[r2SCAN] amorphous form of InGaZnO₄, O atom (bonded to 3 In and 1 Zn; 3.39 Å from the defect) at interstitial H (charge -1; as a hydroxyl; nearest metals In at 2.5 Å, In at 2.5 Å, In at 2.6 Å, Zn at 2.9 Å and Ga at 3.1 Å) (remark: not checked against measurements; a learned potential made the glass; metals trap two of the electrons, and in HSE06 such forms are almost never as stable as charge +1; includes a lasting rearrangement of the glass; without the cell's charged background, about 0.2 eV higher per unit of positive charge; with the core hole its sign may differ): initial-state chemical shift of the O 1s binding energy from its mean in the defect-free film = -0.05 eV, initial-state ΔBE(O 1s) vs. the same atom without the defect = 0.16 eV